r²SCAN gives the Hf_Ga-O_i complex in monoclinic gallium oxide (charge -1, on the Ga site with 6 O at 1.94 to 2.07 Å) (remark: such values missed their lab check, which had only other elements) an initial-state Ga 2p binding-energy shift from the perfect crystal (mean over 2 atoms 2.3 Å from the defect's centre) of -0.95 eV, an initial-state Ga 2p binding-energy shift from the perfect crystal (one atom 2.9 Å from the defect's centre) of -0.20 eV, an initial-state Ga 2p binding-energy shift from the perfect crystal (one atom 3.5 Å from the defect's centre) of -0.58 eV and an initial-state Ga 2p binding-energy shift from the perfect crystal (one atom 3.9 Å from the defect's centre) of -0.28 eV.
r²SCAN predicts that the Ga_Sb-V_Sb complex in zincblende gallium antimonide (charge -1) (remark: such values missed their lab check, which had only other elements; one k-point can split like atoms by about 0.3 eV) has an initial-state Ga 2p binding-energy shift from the perfect crystal (one atom 1.7 Å from the defect's centre) of -0.24 eV, an initial-state Ga 2p binding-energy shift from the perfect crystal (one atom 2.2 Å from the defect's centre) of -1.56 eV, an initial-state Ga 2p binding-energy shift from the perfect crystal (one atom 3.2 Å from the defect's centre, the lower in value of 2 sorts there) of -0.73 eV, an initial-state Ga 2p binding-energy shift from the perfect crystal (one atom 3.2 Å from the defect's centre, the higher in value of 2 sorts there) of 0.29 eV, an initial-state Ga 2p binding-energy shift from the perfect crystal (one atom 3.3 Å from the defect's centre) of -0.67 eV and an initial-state Sb 3d binding-energy shift from the perfect crystal (one atom 3.5 Å from the defect's centre) of -0.23 eV.